DFT results

Task: estimate the PBEsol result for CaAsO₃ [R3̄, No. 148].
Answer: minimum optical phonon frequency ω_min at the Γ point (imaginary modes negative) 35.87 cm⁻¹, mean electronic dielectric constant ε_∞ 6.336, strong-absorption onset (α = 10 μm⁻¹) 2.001 eV, R(589 nm) 31.77 %, RI at 589 nm 3.389 and Im(ñ) at 589 nm 0.776

Q: What does SevenNet-l3i5 (machine-learned potential) give for Pt5NiGe3 [Amm2]?
A: The VRH shear modulus G is 22.17 GPa, the Hill-averaged Young's modulus is 63.77 GPa, the VRH Poisson's ratio is 0.438, the longitudinal sound velocity v_l (polycrystalline) is 3.648 km/s, the polycrystalline transverse sound velocity is 1.212 km/s and the elastic-constant Debye temperature T_D is 165.3 K.

Task: estimate the r²SCAN result for cotunnite hafnium oxide [Pnma, No. 62] (uniaxially strained by +1% along [010]).
Answer: strong-absorption onset (α = 10 μm⁻¹) 5.667 eV, R(589 nm) 15.79 %, RI at 589 nm 2.319, Im(ñ) at 589 nm 0.000, RI at 193 nm 3.282 and Im(ñ) at 193 nm 0.580
When unstrained HfO2 (phase not stated) is measured, the refractive index is 1.95 (infrared).

Task: estimate the LDA result for B₇NP₆ [I4̄m2, No. 119] (remark: doubtful: it includes the strain energy of another functional's geometry).
Answer: formation enthalpy -0.45 eV/atom

Task: estimate the HSE06 result for PtCuF₄ [Immm, No. 71] (uniaxially strained by +3% along [100]) (remark: doubtful: the k-mesh, or the interpolation on it, may be too coarse).
Answer: net magnetic moment μ 0.11 μ_B/atom

Task: estimate the HISS result for Ta₂Au [C2/m, No. 12].
Answer: calculated VBM–CBM gap 0.00 eV

Q: What does HSE06 give for ordered In₀.₁₂₅Ga₀.₁₂₅Al₀.₇₅P [Cm, No. 8]?
A: The calculated VBM–CBM gap is 2.33 eV.

Q: What does r²SCAN give for Ba3CaTa4Ir4 [I4mm]?
A: The calculated density is 10.05 g cm⁻³, the ⟨d_NN⟩ is 2.881 Å, the unit-cell edge length a is 6.410 Å, the cell parameter along the c axis is 15.64 Å and the average distance from the Ca site to its 14 nearest neighbors is 3.652 Å.

Task: estimate the PBEsol result for NbCrPt₁₄ [P1̄, No. 2].
Answer: calculated VBM–CBM gap 0.00 eV

Task: estimate the PBEsol result for MgZn₆Te₇ [R3m, No. 160] ((112̄0) in-plane biaxial strain of +2.25%).
Answer: calculated direct band gap 0.971 eV

Q: What does RPA@r²SCAN give for RbTaF6 [R-3m]?
A: The formation enthalpy is -3.31 eV/atom.

Q: What does DD-r²SCANH give for ordered Ge₁.₅Si₁.₅N₄ [R3, No. 146] ((0001) in-plane biaxial strain of +1.5%)?
A: The calculated VBM–CBM gap is 4.77 eV.

Q: What does r²SCAN give for Cu₃ZnAl₂ [Imma, No. 74]?
A: The average volume per atom is 12.7 Å³/atom.

Task: estimate the PET-MAD-S 1.6+D3(BJ) (machine-learned potential) result for MgHgZnS₃ [P3m1, No. 156].
Answer: VRH shear modulus G 19.98 GPa, Hill-averaged Young's modulus 54.28 GPa, stiffness matrix element C11 89.75 GPa, stiffness matrix element C12 51.90 GPa, stiffness matrix element C13 44.64 GPa and stiffness matrix element C33 114.8 GPa

Task: estimate the r²SCAN result for ordered NaIn₀.₅Al₀.₅S₂ [I4̄, No. 82].
Answer: elastic-constant Debye temperature T_D 244.2 K

Task: estimate the r²SCAN result for CsSnSb [P6₃mc, No. 186].
Answer: formation enthalpy -0.44 eV/atom

Q: What does PBEsol give for Al4S4SeTe [C2/m] (on the lattice of Ga4S4SeTe)?
A: The mean density of states in a window of roughly ±0.2 eV centred on E_F is 0.207 states/eV per atom.

Q: What does r²SCAN give for Ru₃Ir [P3m1, No. 156] (-3.6% (0001) biaxial strain, out-of-plane dimension fixed)?
A: The calculated VBM–CBM gap is 0.00 eV.

Task: estimate the HSE06 result for CaO [Pm-3m].
Answer: unit-cell edge length a 2.914 Å, calculated density 3.762 g cm⁻³, ⟨d_NN⟩ 2.524 Å, distance from calcium to the closest atom in its first coordination shell 2.524 Å and distance from Ca to its farthest first-shell neighbor 2.524 Å
Experiment gives CaO (Fm-3m) a density of 3.32 g/cm³ (theoretical density).

Q: What does r²SCAN give for AsAuF₆ [Fm3̄m, No. 225]?
A: The formation enthalpy is -1.78 eV/atom.

Q: What does OFR2 give for Ca₂IrInO₆ [C2/m, No. 12]?
A: The mean density of states in a window of roughly ±0.2 eV centred on E_F is 0.452 states/eV per atom, the spin polarisation in the vicinity of the Fermi level is -82.39 % and the maximum local spin moment is 1.066 Bohr magnetons.

Q: What does LDA give for Cu7Si2 [P-3m1] (at 12 GPa)?
A: The R(589 nm) is 44.34 %, the RI at 589 nm is 2.185, the Im(ñ) at 589 nm is 2.358, the RI at 193 nm is 1.660 and the Im(ñ) at 193 nm is 1.951.

Q: What does PBEsol+DMFT give for RhPdO2 [R-3m] (-0.8% uniaxial strain along [0001])?
A: The max. long-lived d moment (PM state) is 0.084 Bohr magnetons, the largest instantaneous d-shell moment m_inst is 1.034 Bohr magnetons and the quasiparticle mass enhancement is 1.274.

Task: estimate the r²SCAN result for TlNiInF6 [P312].
Answer: net magnetic moment μ 0.22 μ_B/atom

Task: estimate the GFN1-xTB (tight binding) result for SnPt₄S₇Se₃ [P3m1, No. 156] (remark: doubtful: it relaxed to a cell whose proportions differ from the given one's by over 8%).
Answer: average volume per atom 17.1 Å³/atom

Task: estimate the r²SCAN result for TiRh₄Zn₂Ge [I4mm, No. 107].
Answer: formation enthalpy -0.72 eV/atom

Task: estimate the r²SCAN+D3(BJ)+SOC result for C₁₀H₆Se₂ [P1̄, No. 2] (at the lattice parameters of C₁₀H₆S₂).
Answer: average electron effective mass 1.42 m_0

Task: estimate the r²SCAN result for Mg3MoN4 [Pmn21] (+0.75% biaxial strain in the (010) plane).
Answer: calculated VBM–CBM gap 3.43 eV

Q: What does MACE-MPA-0 (machine-learned potential) give for YRh₂GaGe [P4/nmm, No. 129]?
A: The bulk modulus is 118 GPa.

Q: What does HSE06 give for Hf₂RuPdP₂ [I4̄2d, No. 122]?
A: The calculated VBM–CBM gap is 1.43 eV.

Q: What does vdW-DF3-opt2 give for Pt3Pd2Cu [P-3m1]?
A: The mean density of states in a window of roughly ±0.2 eV centred on E_F is 1.549 states/eV per atom.

Q: What does PBEsol give for MgLa₂CrO₆ [R3̄, No. 148] ((0001) in-plane biaxial strain of +1.6%)?
A: The net magnetic moment μ is 0.20 μ_B/atom.